DFT results

When the ligand-exchange equilibrium [B(OH)4]⁻ + H4SiO4 ⇌ [B(H3SiO4)(OH)3]⁻ + H2O in water (ligand, in any protonation state: silicate) is calculated with ωB97M-V/SMD//B3LYP-D4 with no outer waters (remark: not checked against measurements, and ωB97M-V/SMD's mean absolute error on binding constants is 8.1 log units), the log K at 25 °C is 2.1 and the standard reaction Gibbs energy at 25 °C is -12.1 kJ mol⁻¹.